DFT results

| formula | symmetry | system | functional | remark | S at carrier concentration 1e+18 cm⁻³ and T = 900 K [μV/K] | S at carrier concentration 1e+19 cm⁻³ and T = 900 K [μV/K] | S at carrier concentration 1e+20 cm⁻³ and T = 900 K [μV/K] | S at carrier concentration 1e+21 cm⁻³ and T = 900 K [μV/K] |
|---|---|---|---|---|---|---|---|---|
| CuGePS | R3m | electrons | r2SCAN + SOC | The undoped crystal's own electrons and holes change the coefficient by 10 μV/K or more up to 10¹⁹ per cm³ at 300 K, up to 10²⁰ at 600 K and up to 10²⁰ at 900 K, and the second set's often at heavier doping and lower temperature too. Those values hang on the gap, and on giving electrons and holes the same relaxation time. r2SCAN usually makes a gap too narrow. HSE06 gives these bands a gap of 0.63 eV | -85 | -92 | -137 | -105 |
| barium gold fluoride (BaAu$_{2}$F$_{12}$) | P$\bar{4}$m2, No. 115 | conduction electrons | r2SCAN + SOC | - | -773 | -575 | -377 | -181 |
| GaSiS3 | P-31m | holes | r2SCAN + SOC | - | 761 | 563 | 364 | 164 |
| Ag2SiS3 | Cmc21 | holes | r2SCAN + SOC | - | 689 | 491 | 295 | 128 |
| strontium indium aluminum telluride (SrInAlTe$_{4}$) | P4/nbm, No. 125 | hole carriers | r2SCAN + SOC | The undoped crystal's own electrons and holes change the coefficient by 10 μV/K or more up to 10¹⁸ per cm³ at 900 K, and the second set's often at heavier doping and lower temperature too. Those values hang on the gap, and on giving electrons and holes the same relaxation time. r2SCAN usually makes a gap too narrow. HSE06 gives these bands a gap of 1.27 eV | 539 | 496 | 301 | 114 |
| sodium cadmium arsenide (NaCdAs) | Pnma, No. 62 | hole carriers | HSE06 + SOC | - | -101 | 69 | 245 | 108 |
| strontium lanthanum aluminum oxide (SrLaAlO$_{4}$) | I4mm, No. 107 | conduction electrons | r2SCAN + SOC | - | -593 | -396 | -207 | -69 |
| BaSmCuS3 | Cmcm | holes | r2SCAN + SOC | - | 734 | 540 | 345 | 166 |